When CrZnAl2 (I-4m2) is calculated with WC, the D(E) averaged from about 0.2 eV below to about 0.2 eV above E_F is 0.266 states/eV per atom and the average Fermi velocity is 1.669 10⁵ m/s.
We ran HISS+SOC on Ta2Ag (P4/nmm) and found that its D(E) averaged from about 0.2 eV below to about 0.2 eV above E_F is 0.443 states/eV per atom.
When Cr₂NbTa₃ (P4/mmm) is calculated with r²SCAN, the D(E) averaged from about 0.2 eV below to about 0.2 eV above E_F is 1.055 states/eV per atom.
When HfTi3N4 (I4/mmm) is calculated with DFT-LDA, the D(E) averaged from about 0.2 eV below to about 0.2 eV above E_F is 0.418 states/eV per atom.
We ran GGA-PBEsol on GaInSb₂ (Pmm2) and found that its D(E) averaged from about 0.2 eV below to about 0.2 eV above E_F is 0.386 states/eV per atom.
When HfPt2Ga (P63/mmc) (-0.75% biaxial strain in the (11-20) plane) is calculated with DFT-LDA, the D(E) averaged from about 0.2 eV below to about 0.2 eV above E_F is 0.437 states/eV per atom.
We ran vdW-DF on Mg3Ca (Fm-3m) (on the lattice of Mg3La) and found that its D(E) averaged from about 0.2 eV below to about 0.2 eV above E_F is 0.600 states/eV per atom and its average Fermi velocity is 6.608 10⁵ m/s.
We ran HSE on AlNiRuZr (F4̄3m) and found that its D(E) averaged from about 0.2 eV below to about 0.2 eV above E_F is 0.557 states/eV per atom, its average Fermi velocity is 4.698 10⁵ m/s, its second-order elastic constant C11 is 158.3 GPa, its second-order elastic constant C12 is 198.8 GPa and its second-order elastic constant C44 is 89.87 GPa.
When S₂Se₂SnZn₃ (Cmmm) is calculated with mTASK, the D(E) averaged from about 0.2 eV below to about 0.2 eV above E_F is 0.118 states/eV per atom.
We ran r²SCAN on NiRuY₂Zn (Imm2) ((001) in-plane biaxial strain of -1%) and found that its D(E) averaged from about 0.2 eV below to about 0.2 eV above E_F is 0.594 states/eV per atom, its elastic strain energy is 1.676 meV atom⁻¹ and its avg. in-plane stress (+ = tension) is -1.557 GPa.
We ran r²SCAN on GeTi₂ (I4/mcm) and found that its D(E) averaged from about 0.2 eV below to about 0.2 eV above E_F is 0.458 states/eV per atom, its direction-averaged Drude plasma frequency is 3.428 eV, its ω_p (basal plane) is 2.725 eV, its ħω_p,c is 4.517 eV, its ⟨ρλ⟩ (orientational average) is 17.11 10⁻¹⁶ Ω m² and its basal-plane ρλ is 25.02 10⁻¹⁶ Ω m².
We ran HSE on Ta₃Ti (Immm) (at 8 GPa) and found that its D(E) averaged from about 0.2 eV below to about 0.2 eV above E_F is 1.256 states/eV per atom and its average Fermi velocity is 3.964 10⁵ m/s.